DFT results

| compound | space group | theory | result |
|---|---|---|---|
| Ba1 I5 Rb3 | P6₃/mmc | DFT-r2SCAN | energy of formation -1.74 eV per atom |
| Ca1 Cl2 | P-3m1 | vdW-DF3-opt2 | net moment 0.00 μB per atom |
| As1 Pd1 Sr1 | P6₃/mmc | DFT-r2SCAN | density 6.28 g/cm³; energy above competing phases -48 meV/atom; cohesive energy 4.00 eV/atom; states at Fermi level 0.61 per eV per atom |
| Cu3 Se2 Tl1 | P-3m1 | DFT-r2SCAN | calculated least direct gap 0.95 eV |
| Co3 Ir1 Y2 | R-3m | DFT-r2SCAN | largest atomic moment 1.74 μB; magnetisation 0.00 T; size of the spin polarisation at Fermi level 0.0 %; lead of parallel spins over the best other order -17 meV per magnetic atom |
| ZrTiCr2Ge2 | P-62m | DFT-r2SCAN | largest atomic moment 2.49 μB; magnetisation 0.46 T; size of the spin polarisation at Fermi level 16 %; lead of parallel spins over the best other order 113 meV per magnetic atom |
| Bi2 O1 S2 | P4/nmm | rev-vdW-DF2 | volume 22.0 Å³ per atom |
| BaHfN2 | P4/nmm | r2SCAN+rVV10 | energy of formation -1.64 eV per atom |
| Au1 Lu1 Y1 | Pnma | DFT-r2SCAN | volume 25.3 Å³ per atom |
| Cu1 K1 O2 | Cmcm | DFT-r2SCAN | spin polarisation of a current along its best direction 0.0 %; largest altermagnetic splitting 0.00 eV; mean altermagnetic splitting 0.000 eV |
| Ge5 Ir3 La2 | Ibam | DFT-r2SCAN | energy of formation -0.83 eV per atom |
| LiB | P63/mmc | DFT-PBE | density 1.36 g/cm³; energy above competing phases -1 meV/atom; cohesive energy 4.09 eV/atom; states at Fermi level 0.18 per eV per atom |